Hf15HgC8N8 (P1, no. 1); r2SCAN; compression modulus: 250 GPa
DyPt2In (P63/mmc, no. 194); PBEsol; compression modulus: 141 GPa
MnSb2O6 (P321, no. 150); r2SCAN+U; compression modulus: 159 GPa
SbAs3Te6 (P21/m, no. 11); r2SCAN+rVV10; compression modulus: 25 GPa
NASICON-type NaHf2(AsO4)3; r2SCAN+rVV10; compression modulus: 89 GPa
LaCoGe2 (Cmcm, no. 63); r2SCAN; compression modulus: 93 GPa
Lu2OsIn (P4/mmm, no. 123); r2SCAN+rVV10; compression modulus: 100 GPa
LaMnGe2 (P21/m, no. 11); r2SCAN; compression modulus: 71 GPa
Sc4GeSe3 (I4/mmm, no. 139); r2SCAN+rVV10; compression modulus: 88 GPa
Na6BeO4 (P63mc, no. 186); r2SCAN+rVV10; compression modulus: 69 GPa
AgCd8Zn7Sn16Sb32 (P-4, no. 81); r2SCAN+rVV10; compression modulus: 47 GPa
ScSiTe3 (P21/m, no. 11); r2SCAN+rVV10; compression modulus: 30 GPa
Li4Pd3Ga (Immm, no. 71); r2SCAN; compression modulus: 66 GPa
MgSn2O3 (Pnma, no. 62); r2SCAN; compression modulus: 53 GPa
Mn2V3O8 (C2/m, no. 12); r2SCAN; compression modulus: 152 GPa
MgPtO3 (R3c, no. 161); r2SCAN; compression modulus: 201 GPa
GeSe2 (Fdd2, no. 43); r2SCAN+rVV10; compression modulus: 21 GPa
hexagonal FeInO3 (P63/mmc, no. 194); r2SCAN+U; compression modulus: 188 GPa
NdAuGa3 (I4mm); r2SCAN; compression modulus: 93 GPa
KNa3WO5 (C2/m, no. 12); r2SCAN+rVV10; compression modulus: 58 GPa
Mn10Ge3Si3 (Amm2, no. 38); r2SCAN; compression modulus: 131 GPa
metacinnabar (HgS); r2SCAN+rVV10; compression modulus: 62 GPa [expt.: HgS (phase not stated): bulk modulus 68.6 GPa]
In3Te2Se2 (R-3m, no. 166); PBEsol; compression modulus: 35 GPa
CaB2N2H10 (C2); r2SCAN+rVV10; compression modulus: 22 GPa